compound, space group, system, functional, calculated smallest direct gap [eV]
Hf3TiO8, P-4m2, -, DFT (PBE), 2.378
ScTaO4, "P-4m2, no. 115", at 4.5 GPa, HSE06 hybrid DFT, 4.462